Calculated properties

| Crystal | Symmetry | Case | Theory | Energy of disordered spins above the order [meV per spin] | Share of their size that disordered spins keep [%] | Change of pressure as the spins disorder [GPa] |
|---|---|---|---|---|---|---|
| MnFe3N4 | P-4m2 | transition: Curie | r²SCAN | 176 | 99 | 0.8 |
| CoIr3Be4 | Im-3m | transition: Néel | r²SCAN | 8 | 111 | 1.2 |